hexagonal N4 Ta3 W1 in P-6m2 | DFT (r2SCAN) | mean atomic volume: 10.6 Å³ per atom
cubic Ag1 Dy1 Mg1 Pd1 in F-43m | DFT (r2SCAN) | mean atomic volume: 19.8 Å³ per atom